Computed values

α-quartz silicon(IV) oxide, Si self-interstitial (Siᵢ), charge +1, spin 1/2, about C1 symmetry, nucleus: O with 2 Si at 1.59 to 1.60 Å, 3.29 Å from the atom with the most spin by PBEsol on HSE06 geometries (remark: the state is in doubt) => isotropic ¹⁷O hyperfine constant A_iso -21.0 MHz, A_dip(¹⁷O) (A∥ = A_iso + 2A_dip) -4.58 MHz, nuclear quadrupole coupling constant of ¹⁷O -5.24 MHz, net unpaired spin inside the atomic Voronoi polyhedron 0.029 electrons